clean TiN(100) surface, reaction MoO2Cl2 → MoO2Cl* + Cl* at a full inhibitor layer of CF3C2H4SH (bound by CF3C2H4SH → C3H4SF3* + ½ H2; 5.6 per nm²), supercell area 1.78 nm², p_gas = 10 Pa by transition-state theory on rev-vdW-DF2//r2SCAN+rVV10 (remark: not checked against measurements; from a constrained structure, not a true saddle; its electronic state is in doubt; the top may be a constrained point on the way into the layer; with estimated vibrations) -> log10 of the forward rate constant from the adsorbed state (s⁻¹) at 400 °C -17.5
amorphous HfO₂ surface bearing 6.7 OH groups per nm², reaction O-[C3H9Si]* + HfCp(OMe)3 → O-Hf(C5H5)(OMe)2* + [C3H9Si]OMe (HfCp(OMe)3 = (cyclopentadienyl)trimethoxohafnium) at a full inhibitor layer of (dimethylamino)trimethylsilane (bound by SiMe3(NMe2) + H* → SiC3H9* + C2H7N; 2.5 per nm²), less one molecule per cell,, supercell area 1.19 nm², p_gas = 10 Pa by transition-state theory on rev-vdW-DF2//r2SCAN+rVV10 (remark: not checked against measurements; from a constrained structure, not a true saddle; one patch of a glass that a learned potential made; with estimated vibrations) -> log10 of the forward rate constant from the adsorbed state (s⁻¹) at 250 °C 0.4
a-MoO₃ surface (4.1 OH nm⁻²) representing the native oxide of molybdenum, reaction O-[C3H9Si]* + MoCl5 → O-MoCl4* + [C3H9Si]Cl at a full inhibitor layer of (dimethylamino)trimethylsilane (bound by SiMe3(NMe2) + H* → SiC3H9* + C2H7N; 2.7 per nm²), less one molecule per cell,, supercell area 1.46 nm², p_gas = 10 Pa by transition-state theory on optB88-vdW//r2SCAN+rVV10 (remark: not checked against measurements; may be too low, as electrons probably enter the slab's coarsely sampled conduction band; one patch of a glass that a learned potential made; with estimated vibrations) -> log10 of the forward rate constant from the adsorbed state (s⁻¹) at 400 °C -9.0
W (110), bare, reaction [C4H9S]* + LaCp3 → C5H5* + [C4H9S]La(C5H5)2 (LaCp3 = tris(cyclopentadienyl)lanthanum) at a full inhibitor layer of butanethiol (bound by BuSH → C4H9S* + ½ H2; 6.1 per nm²), supercell area 1.48 nm², p_gas = 10 Pa by transition-state theory on rev-vdW-DF2//r2SCAN+rVV10 (remark: not checked against measurements; an inhibitor lifts off the surface, over an unknown barrier; from a constrained structure, not a true saddle; with estimated vibrations) -> log10 of the forward rate constant from the adsorbed state (s⁻¹) at 250 °C -63.4
amorphous Si₃N₄, surface groups: 4.3 NH₂/nm² + 4.3 NH/nm², reaction N-H* + HfCp(NMe2)3 → N-Hf(C5H5)(NMe2)2* + HNMe2 (HfCp(NMe2)3 = (cyclopentadienyl)tris(dimethylamido)hafnium) at a full inhibitor layer of octylphosphonic acid (bound by OctPO3H2 + NH2* → PC8H18O3* + NH3; 4.3 per nm²), supercell area 1.16 nm², p_gas = 10 Pa by transition-state theory on HSE06-D3(BJ)//r2SCAN+rVV10 (remark: not checked against measurements; from a constrained structure, not a true saddle; its edge-sharing tetrahedra may be unusually reactive; one patch of a glass that a learned potential made; other bonds change too; the slab has a lower form; with estimated vibrations) -> log10 of the forward rate constant from the adsorbed state (s⁻¹) at 250 °C -130.7
Ru (0001), bare, reaction [C6H5S]* + Ru(EtCp)2 → EtCp* + [C6H5S]Ru(EtCp)* (Ru(EtCp)2 = bis(ethylcyclopentadienyl)ruthenium) at a full inhibitor layer of benzenethiol (bound by PhSH → C6H5S* + ½ H2; 1.9 per nm²), supercell area 1.57 nm², p_gas = 10 Pa by transition-state theory on rev-vdW-DF2//r2SCAN+rVV10 (remark: not checked against measurements; from a constrained structure, not a true saddle; with estimated vibrations) -> log10 of the forward rate constant from the adsorbed state (s⁻¹) at 250 °C -21.0
amorphous Ta2O5 with 4.7 OH per nm², reaction SiMe3(NMe2) → SiMe3* + NMe2* (SiMe3(NMe2) = (dimethylamino)trimethylsilane), 1.27 nm² cell, gas at 10 Pa by transition-state theory on ωB97M-V//r2SCAN+rVV10 (remark: r2SCAN+rVV10 missed its lab check on sticking probabilities; one patch of a glass that a learned potential made; the slab has a lower form; with estimated vibrations) -> log10 of the forward rate constant from the adsorbed state (s⁻¹) at 250 °C 3.3
H/Si(110) (1 H on each first-layer Si), reaction Si-H* + Ru(dmbd)(CO)3 → Si-Ru(CO)3(dmbd·H)* (Ru(dmbd)(CO)3 = tricarbonyl(2,3-dimethylbutadiene)ruthenium), supercell area 1.25 nm², p_gas = 10 Pa by transition-state theory on HSE06-D3(BJ)//r2SCAN+rVV10 (remark: r2SCAN+rVV10 missed its lab check on sticking probabilities; with estimated vibrations) -> log10 of the forward rate constant from the adsorbed state (s⁻¹) at 250 °C 0.8